Calculated properties

crystal & space group & lab value & functional & remark & result \\
\hline
BiPbSe$_4$Y & P2/m, monoclinic & - & HSE06 hybrid DFT & - & calculated band gap E$_g$ 0.73 eV \\
LiNaP$_2$Zn$_2$ & Pmc2$_1$, orthorhombic & - & r2SCAN+rVV10 & - & net magnetic moment μ 0.00 μB per atom \\
Ba$_2$CaSb$_2$ & P-3m1, trigonal & - & r2SCAN, of the electrons alone, at long wavelengths & - & n$_{max}$ − n$_{min}$ 0.149; optical refractive index 2.981 \\
H$_4$LaNi$_2$ & P6/mmm, hexagonal & - & r2SCAN meta-GGA & the magnetic order is undecided & site magnetic moment (max.) 0.46 Bohr magnetons; magnetization 0.15 T; abs(P(E$_F$)) 13 %; energetic preference for ferromagnetism over the lowest-lying alternative ordering 2 meV per magnetic atom \\
Be$_2$Ni$_2$Pd & I4/mmm, tetragonal & - & r2SCAN meta-GGA & - & r.m.s. velocity on the Fermi surface 5.28 10⁵ m/s \\
C$_6$IrSiSr$_2$ & P-6m2, hexagonal & - & GGA-PBEsol & - & lowest optical phonon frequency ω$_{opt}$(Γ) 59 cm⁻¹; ω$_{max}$(Γ) without LO-TO splitting 1465 cm⁻¹ \\
NaLaS2 & P63/mmc & - & r2SCAN meta-GGA & - & ρ 3.58 g/cm3; atomisation energy per atom 4.83 eV/atom \\
In$_5$Sr$_9$ & P4/mmm, tetragonal & - & GGA-PBEsol & - & cell volume per atom 37.8 A^3/atom \\
Bi2O3 & C2/m & Bi2O3 (α (bismite), P21/c): density 9.371 g/cm³ (298 K, X-ray density) & r2SCAN meta-GGA & - & ρ 9.38 g/cm3 \\
F$_6$HfTl$_2$ & F-43m, cubic & - & r2SCAN meta-GGA & - & calculated band gap E$_g$ 4.43 eV \\
Cd$_2$P$_2$Se$_6$ & R-3, rhombohedral & - & r2SCAN, of the electrons alone, at long wavelengths & - & n$_{max}$ − n$_{min}$ 0.520; optical refractive index 2.638 \\
NNaZn & P6$_3$/mmc, hexagonal & - & rev-vdW-DF2 & - & cell volume per atom 13.8 A^3/atom \\
BIrPt & Fddd, orthorhombic & - & r2SCAN meta-GGA & - & ρ 17.25 g/cm3; atomisation energy per atom 6.62 eV/atom; electronic DOS g(E$_F$) 0.393 per eV per atom \\
CaInNSr & Pmmn, orthorhombic & - & r2SCAN+rVV10 & - & cell volume per atom 23.6 A^3/atom \\
Br$_4$Li$_2$Zn & Pmn2$_1$, orthorhombic & - & r2SCAN+rVV10 & - & static dielectric constant 4.8 \\
MgTe$_3$Tl$_4$ & I4/mcm, tetragonal & - & r2SCAN with spin-orbit coupling & - & E$_{inv}$ (r2SCAN, negative for inverted bands) -0.38 eV \\